According to r2SCAN, a (001)-oriented AgCuGeSe3 surface (Cc) (terminated by Cu over Ag) has a work function Φ of 4.88 eV.

According to r2SCAN, a (110)-oriented NaTl-type InNa surface (terminated by InNa over InNa) has a work function Φ of 3.31 eV.

At the r2SCAN level, a (110)-oriented Ca5Zn3 surface (I4/mcm) (terminated by Zn over Ca4Zn2) shows a work function Φ of 3.32 eV.

According to r2SCAN, a (101)-oriented In5S7 surface (C2/m) (terminated by S over S and S) has a work function Φ of 5.08 eV.